aqueous cleavage of the Si-N bond of SiCl(OH)2-NHSiH3 (a cluster model of nitride with leftover Cl) by OH⁻ with N(CH3)4⁺, 3 further explicit waters, etchant at 1 mol/L, its parts already together, associative path
functional: PBE0-D3(BJ)/SMD//B3LYP-D4
remark: this method missed its lab check; ωB97M-V's Si-N barriers are far below those from measured etch rates
ΔG‡(25 °C, largest rise from reactants or any earlier minimum): 69.4 kJ/mol
log10 of the reaction rate per bond in 1/s from the Eyring equation at 25 °C with the preassociated etchant complex at 1 M: 0.6

W(110)–monoclinic HfO2(010)–W(110) junction with O added at an areal density of 5.6 nm⁻², O atom (bonded to 3 Hf at 2.02 to 2.12 Å; 2.2 Å from the defect's centre; 3.8 Å into the monoclinic HfO2(010) from the electrode's outer plane) at an O vacancy (1.9 Å into the monoclinic HfO2(010) from the electrode's outer plane) in a stack
functional: PBEsol ΔSCF on r²SCAN geometries
remark: atoms' shifts narrowly missed their lab check; one small model of the interface; the shift's zero is unsure by a few tenths of an eV
ΔE_B(O 1s) with respect to the mean E_B 3 to 5.5 Å from the metal in monoclinic HfO2(010) without the defect: -0.32 eV
initial-state O 1s binding-energy shift with respect to the mean peak position 3–5.5 Å from the metal in monoclinic HfO2(010) without the defect: -0.13 eV
final-state binding-energy shift ΔE_final of O 1s w.r.t. the site average in pristine m-HfO2(010) at a distance of 3 to 5.5 Å from the metal: -0.19 eV

gaseous ZnH(vinyl), name: hydrido(vinyl)zinc
functional: binary-encounter-Bethe (BEB) theory on G0W0 levels//ωB97X-D3(BJ)
remark: not checked against measurements
electron-impact total ionization cross section (TICS) at 12 eV: 0.496 Å²
electron-impact total ionization cross section (TICS) at 15 eV: 1.55 Å²
electron-impact total ionization cross section (TICS) at 20 eV: 3.36 Å²
electron-impact total ionization cross section (TICS) at 30 eV: 5.97 Å²
electron-impact total ionization cross section (TICS) at 50 eV: 8.09 Å²
electron-impact total ionization cross section (TICS) at 70 eV: 8.61 Å²

wurtzite AlN (P63mc), Y on Al's site next to Zr on Al's site, charge 0, spin 1/2, about Cs symmetry, nucleus: Al with 4 N at 1.82 to 1.91 Å, 3.29 Å from the atom with the most spin, mean of 2 alike
functional: DD-PBE0 on HSE06 geometries
remark: the isotropic part lacks core polarization
²⁷Al Fermi contact coupling A_iso: 3.79 MHz
b(²⁷Al) = (A_∥ − A_iso)/2: 0.94 MHz

Al2 Cu1 (I4/mcm), Ca diffusion via vacancies, on Al's site, paired with a vacancy of Al
functional: PBEsol on r²SCAN geometries
remark: not checked against measurements; an upper bound; activation energies built on it missed their lab check
migration energy in the (110) plane: 1.95 eV
upper bound on the 3D migration barrier: 2.38 eV
highest saddle-point energy for solute jumps, relative to the most stable solute–vacancy pair: 1.43 eV

amorphous BN with sp² bonding, reaction B-N + H2S → B-SH + H-N of one molecule with one B-N bond, at one 1.42 Å bond picked as typical, with the attacked B bonded to 3 N, and the leaving N to 3 B at angles of 102° and 115° to the bond
functional: r²SCAN+rVV10
remark: this method missed its lab check on reaction energies; the glass is a bond-switching model; the attacked bond doesn't fully break
energy of reaction from the separated gas molecule and glass, negative when energetically favored: 0.74 eV

clean In0.5Ga0.5As(110), Cl atom (bonded to Hf, and to In of the surface) of intact adsorbed HfCl4, coverage 0.69 per nm²
functional: PBEsol ΔSCF on r²SCAN+rVV10 geometries
remark: its lab check passed, but had no case like this; the alloy is an ordered stand-in
BE(Cl 2p3/2) relative to E_vac of the surface prior to adsorption (single-line experimental calibration): 204.18 eV

interstitial-type Si defect near the boundary of a SiO2 layer on Si3N4, 2.4 Å into the amorphous Si3N4 from interface 1, bonded to 2 N + 1 O + 1 Si at charge +2, bonded to 2 N + 1 Si at charge -2
functional: HSE06 hybrid DFT
remark: one site in one model; the defect moves or rebonds away from this site; its depth differs with its charge
net magnetic moment (spin only) in charge state -1: 1 μB
shortest bond length of the Si atom, to N, charge state -1: 1.740 Å
IAO charge on the silicon atom (q = -1): 0.72 e
largest atomic Hirshfeld spin population, on Si, charge state -1: 0.53 μB

amorphous InGaO_x (In/Ga = 3/1), O atom (bonded to 4 In; to 3 In without the defect; 3.65 Å from the defect) at an O vacancy with one H 3.2 Å away (charge -1; as H on metal; the missing O was bonded to 4 In; the metals nearest to the vacant site are In at 1.8 Å, In at 1.8 Å, In at 2.4 Å, In at 3.8 Å and In at 3.8 Å)
functional: HSE06 on r²SCAN geometries
remark: such values missed their lab check; a learned potential made the glass; metals trap two of the electrons, and in HSE06 such forms are almost never as stable as charge +1
¹⁷O quadrupolar coupling constant C_Q: -3.97 MHz

the reaction COOH* → COH* + O* on Ir(100)
functional: r²SCAN+rVV10//rev-vdW-DF2
remark: the same calculation in rev-vdW-DF2 missed its lab check
barrier height from the adsorbed reactant to the transition state: 0.86 eV

hexagonal GaN, Li substituting for Ga complexed with Sn substituting for Ga, charge 0, spin 1/2, about C1 symmetry, nucleus: Sn with 4 N at 2.00 to 2.08 Å, part of the defect, 4.67 Å from the atom with the most spin
functional: HSE06 hybrid DFT
integrated spin magnetization in the atom's Voronoi volume: 0.000 electrons
d-projected spin magnetization within the atom's PAW sphere: 0.001 electrons

single H atom adsorbed on monolayer 1T-SnS2
functional: GGA-PBEsol
remark: not checked against measurements
energy of adsorption from the free atom (negative for stable adsorption): -1.703 eV

amorphous InZnO_x (In/Zn = 1/3), Zn atom (bonded to 4 O; 3.19 Å from the defect) at an O vacancy (charge 0; the missing O was bonded to 2 In and 2 Zn; nearest metals Zn at 1.8 Å, In at 2.2 Å, In at 2.2 Å, Zn at 2.4 Å and Zn at 3.1 Å)
functional: HSE06 on r²SCAN geometries
remark: such values missed their lab check; a learned potential made the glass; it may ionize in a larger cell
⁶⁷Zn quadrupolar coupling constant C_Q: 24.3 MHz

Si–Si oxidation reaction between the HO2⁻ anion and the SiH2(OH)–SiF3 molecular cluster model of silicon in water, 3 further explicit waters, etchant at 1 mol/L, an alternative to the lowest path found, multistep oxidation
functional: PBE0-D3(BJ)/SMD//B3LYP-D4
remark: this method missed its lab check
ΔG‡(25 °C, largest rise from reactants or any earlier minimum): 58.5 kJ/mol

one O atom on free-standing monolayer 1H-WSe2 with one Se vacancy in the upper face, at the transition state for passing through
functional: r²SCAN+rVV10
remark: the highest hop lies on one face, not in the crossing
height above the mid-plane of the sheet: -2.87 Å
Bader charge on O: -0.98 e
O magnetic moment integrated in the PAW sphere: 0.00 μB
smallest separation between the guest oxygen and any selenium atom of the host sheet: 1.72 Å
maximum atomic displacement in the sheet: 0.52 Å
membrane deformation energy: 0.92 eV

hexagonal La2O3 (P-3m1), C on O's site, net spin 2 μB at charge 0 and 1 μB at charge -1
functional: HISS
remark: such values missed their lab check
Franck–Condon relaxation energy in charge state 0 after a vertical transition from charge state -1: 0.78 eV
S_HR in charge state 0, from the geometry of charge state -1: 23
ħΩ (charge 0, 0/-1 configuration coordinate): 26 meV
Franck–Condon relaxation energy in charge state -1 after a vertical transition from charge state 0: 0.79 eV
S_HR in charge state -1, from the geometry of charge state 0: 23
ħΩ (charge -1, 0/-1 configuration coordinate): 26 meV

hydrogenated silicon-rich silicon nitride (SRN, a-SiN:H, H atomic fraction 13%) represented by Si52N56H16, one He atom
functional: transition-state theory on rev-vdW-DF2 on r²SCAN+rVV10 geometries
remark: not checked against measurements; the glass is a bond-switching model; uncertain by an order of magnitude or more; a real film may be far more permeable
log10 of the permeability coefficient in mol/(m·s·Pa) at infinite dilution and 25 °C, median over 5 simulation cells: -36.2
log10 of the permeability coefficient in mol/(m·s·Pa) at infinite dilution and 200 °C, median over 5 simulation cells: -27.8
log10 of the permeability coefficient in mol/(m·s·Pa) at infinite dilution and 400 °C, median over 5 simulation cells: -23.6

tetragonal (P42/nmc) HfO2 with Y on 6.25% of the cation sites and W on 3.12% of the cation sites, stress-free, one quasi-random Hf29Y2WO64 cell
functional: r²SCAN+rVV10
average Bader charge per Y atom: 2.27 e
average Bader charge per Hf atom: 2.74 e
average Bader charge per W atom: 3.10 e
average Bader charge per O atom: -1.36 e

Hf1 O4 Zr1 (Pc), Al substituting for Zr complexed with Sc substituting for Hf, polar orthorhombic phase, Hf and Zr in alternate (001) planes, charge -1, spin 1/2, about C1 symmetry, nucleus: Zr with 7 O at 2.01 to 2.41 Å, 2.41 Å from the atom with the most spin
functional: HSE06 hybrid DFT
remark: this charge is never the stable one
quadrupolar coupling constant of ⁹¹Zr: -35.9 MHz
nuclear quadrupole coupling asymmetry η: 0.73
integrated spin magnetization in the atom's Voronoi volume: -0.010 electrons
l = 0 projected spin population in the atom's PAW sphere: -0.002 electrons
d-projected spin magnetization within the atom's PAW sphere: -0.007 electrons

amorphous GaZnO_x (Ga/Zn = 2/1), Ga atom (bonded to 4 O; 3.23 Å from the defect) at an O vacancy with one H 3.6 Å away (charge -1; as H on metal; the missing O was bonded to 2 Ga and 1 Zn; the metals nearest to the vacant site are Ga at 1.5 Å, Ga at 1.6 Å, Zn at 2.1 Å, Ga at 3.2 Å and Ga at 3.2 Å)
functional: r2SCAN meta-GGA
remark: not checked against measurements; a learned potential made the glass; metals trap two of the electrons; includes a lasting rearrangement of the glass; without the cell's charged background, about 0.2 eV higher per unit of positive charge; with the core hole its sign may differ
initial-state Ga 1s core-level binding energy shift relative to the Ga average in the defect-free film: 0.36 eV
change in the atom's initial-state Ga 1s binding energy on introducing the defect: 0.04 eV

threefold-coordinated Si atom with one dangling bond and three Si neighbours, near the interface between SiO2 and Si(001), 0.7 Å into the Si from interface 2, total charge 0, reaction: Si-H + H2O → Si-OH + H2
functional: RPBE
remark: one path at one site in one model; not checked against measurements
relative energy of the initial configuration (zero: neutral passivated defect alone + gaseous H2O): 0.31 eV
ΔE_TS relative to a lone neutral passivated DB and H2O gas: 1.93 eV
FS energy vs. lone neutral passivated center and H2O(g): 0.16 eV

unpassivated Si(111) surface in the 2×2 adatom–rest-atom structure, C atom (bonded to 3 H and N; one of 2 alike) of intact adsorbed SiMe3(NMe2), coverage 0.65 per nm²
functional: HSE06 ΔSCF on r²SCAN+rVV10 geometries
remark: not checked against measurements; the real surface's full reconstruction is left out
ΔBE(C 1s) vs. C bonded to 3 H and 1 N in Me3SiNMe2(g): 0.41 eV

Hf1 O2 (Pca21), Zr substituting for Hf complexed with Zr substituting for Hf, charge -1, spin 1/2, about C1 symmetry, nucleus: Zr with 7 O at 2.08 to 2.40 Å, part of the defect, 3.23 Å from the atom with the most spin
functional: DD-PBE0 on HSE06 geometries
remark: hardly checked against measurements for such a metal; much of the isotropic part may be the PAW potential's error; the isotropic part is numerically unsure by about 3 MHz; the electron may be partly the host's own; the orbital term is left out, and may be large; the isotropic part lacks core polarization
⁹¹Zr Fermi contact term A_iso: 54.3 MHz

reaction RhCp(CO)2* → Rh(cyclo[CCHCHCHCH])(CO)2* + H* on Rh(211) precovered with 7.9 NH per nm², 1.78 nm² cell
functional: harmonic transition-state theory on r²SCAN+rVV10//rev-vdW-DF2
remark: the same calculation in rev-vdW-DF2 missed its lab check on clean surfaces' barriers; an adsorbate's ring lies on the surface, and has nearly left its metal; the barrier may be too low, as DFT didn't follow the whole path; DFT didn't follow the whole path; the saddle is mainly another motion than the bond's breaking; the slab's lower magnetic state isn't used; may be too fast, as any rise to the separated fragments isn't counted
log10 of the rate constant of the forward reaction in s⁻¹ at 200 °C: 1.1
log10 of the rate constant of the forward reaction in s⁻¹ at 300 °C: 3.1
log10 of the rate constant of the forward reaction in s⁻¹ at 400 °C: 4.5

amorphous In-Ga oxide (In:Ga = 1:1), O atom (bonded to 2 In and 2 Ga at 1.86 to 2.44 Å), defect-free, quenched sample 7
functional: r2SCAN meta-GGA
remark: such values missed their lab check; a learned potential made the glass
¹⁷O quadrupolar coupling constant C_Q: -2.86 MHz
asymmetry parameter of the nuclear quadrupole interaction: 0.30

gas-phase reaction SiCl3(CH2CH2CH3) + Si(OSiH3)3 → SiCl2(CH2CH2CH3) + SiCl(OSiH3)3, second reactant: a molecular model of an E′ centre, which is a threefold Si with an unpaired electron; surface modeled: silica
functional: ωB97X-D3(BJ)
entropy of reaction at 298 K and 1 bar: -0.2 J/(mol K)

CH2C(CH2)NH on Al-terminated NiAl(100)
functional: rev-vdW-DF2
net Bader charge of the adsorbate: -1.71 e
work function change upon adsorption at one adsorbate per 1.0 nm²: -0.56 eV
ω_max of the adsorbate (harmonic): 3295 cm^-1

P21/c monoclinic phase of Hf0.5Zr0.5O2 with Sc dopants on 9.38% of cation sites and P co-dopants on 9.38%, stress-free, one quasi-random Hf13Zr13Sc3P3O64 cell
functional: r2SCAN meta-GGA
orientationally averaged static dielectric constant, clamped cell: 18.6
smallest eigenvalue of the static ε_r tensor at zero strain change: 15.3
middle principal static relative permittivity at fixed strain: 17.0
largest principal low-frequency dielectric constant, clamped (fixed strain): 23.3

H interstitial in amorphous In-Sn-O (In:Sn = 5:1), charge +1, as a hydroxyl whose O is bonded to In at 2.08 Å, In at 2.13 Å, with the next O 2.28 Å from H
functional: r2SCAN meta-GGA
remark: a learned potential made the glass; this method's wavenumbers just missed their lab check
harmonic O-H stretching frequency: 3661 cm^-1
d(O–H): 0.970 Å
Bader charge of H: 0.58 e

gaseous IrCp(CO)(thf)⁺, doublet, cation of: carbonyl(cyclopentadienyl)(tetrahydrofuran)iridium
functional: ωB97X-D3(BJ)
zero-point energy: 5.833 eV

zinc-blende BAs, Cu substituting for B, in its lowest form at each charge
functional: HSE06 hybrid DFT
remark: the spin is unsure; it may have changed its form; not checked against measurements
(0/-1) charge transition level above the VBM at -1% strain under uniaxial stress along [110], most favorable defect orientation: 0.332 eV

In-Ga-Zn oxide (amorphous, 4:1:1 metal atomic ratio), Zn atom (bonded to 5 O; to 4 O without the defect; 3.07 Å from the defect) at an O vacancy with one H 4.1 Å away (charge -1; as H on metal; the missing O was bonded to 3 In and 1 Ga; the metals nearest to the vacant site are In at 1.6 Å, In at 1.7 Å, In at 2.5 Å, In at 3.3 Å and In at 3.4 Å)
functional: r2SCAN meta-GGA
remark: such values missed their lab check; a learned potential made the glass; it may ionize in a larger cell; metals trap two of the electrons, and in HSE06 such forms are almost never as stable as charge +1
⁶⁷Zn quadrupolar coupling constant C_Q: -26.4 MHz
asymmetry parameter of the nuclear quadrupole interaction: 0.81